DFT-r2SCAN predicts that a trivalent germanium center (three Ge-Ge back bonds) plus added hydrogen near the (001) Ge/HfO2 boundary (0.4 Å into the Ge from interface 1, the upper (001) face of Ge against HfO2) (remark: one site in one model; shallow levels aren't counted; a lower structure may be missing) has a single stable charge state over the full range of EF in the Ge gap of 0.00 e.
RPBE//rev-vdW-DF2 predicts that the reaction SiCl2F* → SiCl2* + F* on Si-terminated IrSi(011) (axes b < a < c) has an intrinsic activation energy of the surface step, from the adsorbed reactant of 0.39 eV.
DFT-HSE06 gives C on As's site in free-standing monolayer arsenene (buckled honeycomb) (remark: not checked against measurements) a formation energy when neutral (from graphite and solid As) of 3.13 eV and a formation energy when neutral (with As from the monolayer itself and the rest from the elements) of 3.10 eV.
PBEsol on HSE06 geometries gives a Ge–H defect pair (Ge(Al)–H(i)) in alpha-Al2O3 in R-3c, rhombohedral (charge +1, spin 1/2, about C1 symmetry, nucleus: Al with 6 O at 1.83 to 1.99 Å, 3.45 Å from the atom with the most spin) (remark: this charge is never the stable one) a quadrupole coupling constant CQ(²⁷Al) of -2.92 MHz and a spin density integrated over the atom's Voronoi cell of 0.005 electrons.
r²SCAN+rVV10//rev-vdW-DF2 predicts that the reaction MoO2(acac)2(g) + 1/4 O2(g) → Mo(s) + 7/2 CH3CHO(g) + 3 CO(g) (acac: acetylacetonate) (remark: this method missed its lab check, putting depositions too far uphill) has an electronic contribution to the reaction energy of 6.25 eV, a reaction free energy ΔG(T = 200 °C, pi = 1 bar for each gas) of 1.59 eV, a reaction free energy ΔG(T = 300 °C, pi = 1 bar for each gas) of 0.72 eV and a reaction free energy ΔG(T = 400 °C, pi = 1 bar for each gas) of -0.14 eV.
rev-vdW-DF2 predicts that SiClF adsorbed on Si/Ti-terminated C54-TiSi2(131) (axes a < b < c) (remark: some starts fell apart, so it may be short-lived) has a shortest adsorbate-to-substrate F–Ti bond distance of 2.21 angstrom, a shortest bond from adsorbate Si to surface Si of 2.33 angstrom, a shortest adsorbate-to-substrate Si–Ti bond distance of 2.74 angstrom, a shortest adsorbate-to-substrate Cl–Ti bond distance of 2.60 angstrom, an intra-adsorbate F–Si bond length of 1.76 angstrom and an intra-adsorbate Si–Cl bond length of 2.23 angstrom.
HSE06 on r²SCAN geometries gives an In atom (bonded to 6 O at 2.05 to 2.25 Å) in a-In2O3 (defect-free, quenched sample 4) (remark: such values missed their lab check, which had only other elements; a learned potential made the glass; the sign means little, as η is near 1) a QCC C_Q for In-115 of 175 MHz.
r²SCAN+rVV10//rev-vdW-DF2 predicts that the reaction Ir(C2H4)2(acac)* → Ir(CH3C(O)CC(CH3)O)(C2H4)2* + H* on Ir(211) (acac: acetylacetonate) (remark: the same calculation in rev-vdW-DF2 missed its lab check; it probably has a faster way to split) has an intrinsic activation energy of the surface step, from the adsorbed reactant of 0.93 eV and a transition-state energy relative to the gas-phase reactant of -2.98 eV.
r²SCAN+rVV10 gives one Rh atom on free-standing monolayer GaSe with one Se vacancy in the upper face (at its deepest site) a vertical displacement from the sheet midplane, upward positive of 0.15 angstrom, a Bader charge of Rh of -0.77 e, a Hirshfeld spin moment of Rh of 0.32 μ_B, a total magnetic moment of 1 μ_B, a minimum Rh–Ga distance of 2.39 angstrom and a minimum Rh–Se distance of 2.66 angstrom.
LAK on r²SCAN geometries gives an O atom (bonded to 1 In, 2 Ga and 1 Zn; to 1 In and 2 Ga without the defect; 3.09 Å from the defect) at interstitial H (charge -1; as a hydroxyl; nearest metals Ga at 2.4 Å, In at 2.8 Å, In at 2.8 Å, Ga at 2.9 Å and Zn at 2.9 Å) in low-density amorphous structure of InGaZnO4 at 5.53 grams per cubic centimetre (remark: such values missed their lab check; a learned potential made the glass; it may ionize in a larger cell; metals trap two of the electrons, and in HSE06 such forms are almost never as stable as charge +1; includes a lasting rearrangement of the glass) a C_Q (e²qQ/h) of ¹⁷O of -3.15 MHz.
r²SCAN + Boltzmann transport with a constant mean free path predicts that W2N in I41/amd, tetragonal (r2SCAN structure) (remark: this method missed its lab check; the lattice has imaginary phonons at 295 K in one or more functionals) has an apparent charge-carrier density from the modulus of the mean Hall constant at 295 K of 3.24 ×10²² cm⁻³ and a μ_Hall/ℓ (T = 295 K, MFP ℓ in nm) of 2.19 cm2/V·s.
HISS gives O interstitial near the amorphous HfO2/amorphous SiO2 interface (0.7 Å into the amorphous SiO2 from interface 2, bonded to 1 Hf + 1 Si at charge 0, bonded to 2 Hf + 1 Si at charge -2, Fermi level at the VBM of amorphous HfO2, against O2 molecules) (remark: one site in one model; its depth differs with its charge; not checked against measurements) a defect formation energy in charge state -2 of 5.25 eV.
B2GP-PLYP-D3(BJ)//ωB97X-D3(BJ) predicts that gas-phase dissociative attachment (e + Hf(CF3)Cl3 → CF3 + HfCl3⁻) (remark: not checked against measurements) has a 0 K thermochemical threshold energy of 1.81 eV.
DFT-r2SCAN predicts that GaN in P63mc, hexagonal (wurtzite structure, in shear on (11-20) along [0001], other stresses relaxed) (remark: this method missed its lab check; in r2SCAN an instability sets in before the peak) has an ideal shear strength τ_max (first peak of true stress vs. strain) of 28.8 GPa and a ratio of ideal shear strength to shear modulus of 0.298.
ωB97M-V/SMD//B3LYP-D4 with no outer waters gives aqueous [Ti(NH3)(H2O)5]³⁺ (octahedral, doublet) a Wiberg index of the titanium–ammine bond of 0.43, a Ti–Ow Wiberg bond index (min) of 0.38 and a maximum titanium–water bond order (Wiberg) of 0.43.
CCSD(T)//ωB97X-D3(BJ) predicts that the reaction InH2I(g) + e⁻ → InHI(g) + H⁻(g) (remark: not checked against measurements) has a 0 K thermochemical threshold energy of 2.16 eV.
optB88-vdW//r²SCAN+rVV10 predicts that RuO4 adsorbed on a full inhibitor layer of butanethiol (bound by BuSH → C4H9S* + ½ H2; 5.7 per nm²) on bare ruthenium(0001) (1.57 nm² cell) (remark: not checked against measurements; it binds more strongly between the inhibitors; the adsorbed precursor is ionized, so this holds only at about one per cell) has an adsorption energy for molecular (undissociated) adsorption, negative if favourable of -1.19 eV.
B3LYP-D4/C-PCM predicts that the transition state in the aqueous cleavage of the Ge-Ge bond of Ge(GeH3)2F-GeH3 (a cluster model of germanium) by HF (3 further explicit waters, etchant at 1 mol/L, direct path with no adduct; at this point: Ge-F forms, Ge-Ge breaks and 4 H transfers) has an interatomic distance r(Ge-Ge) for the bond to the departing group of 3.493 angstrom, a magnitude of the imaginary vibrational frequency of 266 cm^-1, a d(Ge–F) of the forming bond of 1.850 angstrom and a bond angle between the attacking and departing groups of 172 degrees.
PBE0-D3(BJ) gives the gas-phase reaction Ta((CH3)3CN)(N(CH3)2)3 → Ta((CH3)3CN)(N(CH3)2)2 + N(CH3)2 (remark: not checked against measurements) a molar reaction enthalpy at 298 K of 369.6 kJ/mol and a ΔS_rxn (298 K, 1 bar) of 214 J/(mol K).
LC-ωPBE-D3(BJ)/SMD//B3LYP-D4 with no outer waters predicts that [Zr(C2O4)(OH)2(H2O)3](aq) + C2H2O4(aq) = [Zr(C2O4)2(H2O)4](aq) + H2O (ligand, in any protonation state: oxalate) (remark: not checked against measurements, and ωB97M-V/SMD's mean absolute error on binding constants is 8.1 log units) has a log Keq at 25 °C of 10.3.
DFT-r2SCAN gives an O atom (bonded to 1 Ga and 2 Zn; 2.94 Å from the defect) at an O vacancy (charge 0; the missing O was bonded to 1 Ga and 2 Zn; nearest metals Zn at 1.4 Å, Ga at 1.5 Å, Zn at 2.2 Å, Ga at 3.2 Å and Ga at 3.5 Å) in amorphous Ga-Zn-O with Ga:Zn = 1:2 (remark: not checked against measurements; a learned potential made the glass; with the core hole its sign may differ) an O 1s XPS binding energy shift (initial-state approximation) referenced to the mean of all O sites in the defect-free film of -0.56 eV and an initial-state O 1s core-level binding energy shift relative to the same atom in the defect-free structure of -0.12 eV.
LAK on r²SCAN geometries gives an O atom (of a hydroxyl; neighbours In at 2.16 Å (which has 6 O), In at 2.16 Å (6 O), Zn at 2.39 Å (5 O); H at 0.985 Å; 0.98 Å from the defect) at interstitial H (charge +1; as a hydroxyl; nearest metals Zn at 2.2 Å, In at 2.5 Å, In at 2.6 Å, In at 2.7 Å and In at 2.9 Å) in amorphous In-Ga-Zn-O (In:Ga:Zn = 10:1:1) (remark: such values missed their lab check; a learned potential made the glass) a C_Q (e²qQ/h) of ¹⁷O of -5.02 MHz and an electric field gradient asymmetry parameter of 0.07.
DFT-r2SCAN predicts that Sc on Ru's site at the top of the slip by [001] on (110) in RuAl in Pm-3m (remark: not checked against measurements; the reference site may not be converged; this method probably overstates the magnetism; the straight path's top, though a path that relaxes sideways is lower) has a segregation energy at the site closest to the fault plane (negative = bound) of -0.507 eV.
r²SCAN ΔSCF on r²SCAN+rVV10 geometries gives an O atom (in C2H7HfO3; bonded to H and Hf; accepting an H bond from O) of the adsorbed product of the step O-Hf(OMe)3* + H2O → O-Hf(OH)(OMe)2* + MeOH (earlier: Hf(OMe)4 monomer binds at O-H and loses OMe as MeOH) on (101) surface of α-cristobalite SiO2 with a single-silanol density of 4.9 nm⁻² (coverage 0.61 per nm²) (remark: its lab check passed, but had no case like this; the product may have lower forms) an EB(O 1s) (adsorbate-free surface E_vac = 0, calibrated to one experimental line) of 537.68 eV, an O 1s core-level shift with respect to the substrate line of -0.29 eV, an initial-state contribution to the substrate-referenced oxygen 1s binding-energy shift of -0.29 eV and a final-state relaxation term in BE(O 1s) − BE(substrate O 1s) of 0.00 eV.
HSE06 on r²SCAN geometries gives a Ga atom (bonded to 4 O; 3.33 Å from the defect) at an O vacancy holding one H (charge -1; as H on metal; the missing O was bonded to 2 Ga and 1 Zn; nearest metals Ga at 1.3 Å, Ga at 2.0 Å, Zn at 2.1 Å, Ga at 3.1 Å and Ga at 3.3 Å) in amorphous Ga-Zn-O with Ga:Zn = 2:1 (remark: such values missed their lab check; a learned potential made the glass; metals trap two of the electrons, and in HSE06 such forms are almost never as stable as charge +1) a C_Q(⁷¹Ga) of -18.4 MHz.
optB88-vdW//r²SCAN+rVV10 predicts that the reaction [C4H6O2]H* + RuO4 → [C4H6O2]ORuO2(OH)* at a full inhibitor layer of butanoic acid (bound by nPrCOOH + NH2* → C4H7O2* + NH3; 4.3 per nm²) on a-Si3N4 with an areal density of 4.3 per nm² for NH2 and 4.3 per nm² for NH (1.16 nm² cell) (remark: not checked against measurements; its edge-sharing tetrahedra may be unusually reactive; one patch of a glass that a learned potential made; the slab has a lower form) has a saddle-point energy relative to the isolated reactants of 0.59 eV, a reaction barrier from the adsorbed state of 1.24 eV and a ΔE, separated reactants → adsorbed products of -1.09 eV.
DD-PBE0 on r²SCAN geometries gives magnesium interstitial in amorphous Si3N4 (Fermi level at mid-gap) (remark: not checked against measurements; a learned potential made the glass; no lower charge was tried; the guest binds to a flaw of the glass in some cells) a most stable charge state of 0.00 e.
DFT-HSE06 gives C incorporated on the O sublattice (CO) in ferroelectric orthorhombic HfO2 (in its lowest form at each charge) (remark: not checked against measurements) a (-/2-) double acceptor level above the valence band of 3.10 eV, a pressure derivative of the (-1/-2) level position above the valence-band maximum of 19 meV/GPa and a linear pressure coefficient of E_CBM − ε(-1/-2) of -11 meV/GPa.
harmonic transition-state theory on r²SCAN+rVV10//rev-vdW-DF2 predicts that the reaction Ti(N(CH3)2)(Cp)* → Ti(Cp)* + N(CH3)2* on Al-terminated Al3Ti(110) (remark: the same calculation in rev-vdW-DF2 missed its lab check on barriers; the program warned about an electronic state) has a log10 of the forward rate constant in s⁻¹ at 200 °C of 4.7, a log10 of the forward rate constant in s⁻¹ at 300 °C of 6.2, a log10 of the forward rate constant in s⁻¹ at 400 °C of 7.2 and a log10 of the site-normalized backward rate constant in s⁻¹ at unit coverages, 300 °C of 3.6.
PBE0-D3(BJ)//ωB97X-D3(BJ) predicts that gas-phase dissociative attachment (e + In(CF3)3 → CF3 + In(CF3)2⁻) (remark: not checked against measurements) has a 0 K thermochemical threshold energy of -0.49 eV.
HSE06 on r²SCAN+rVV10 geometries gives polar orthorhombic (Pca21) Hf0.5Zr0.5O2 with Sr on 3.12% of the cation sites and compensating vacancies on 1.56% of the O sites ((111) film at -2% biaxial strain, one quasi-random Zr16Hf15SrO63 cell) (remark: not checked against measurements) a calculated E_gap (counting any defect levels) of 5.21 eV.
r²SCAN+rVV10 gives one Cu adatom on Cu(111) with substitutional Pb at x = 0.25 in the first atomic layer (remark: the added element's arrangement is assumed) an exchange-reaction energy with a surface atom of -0.607 eV.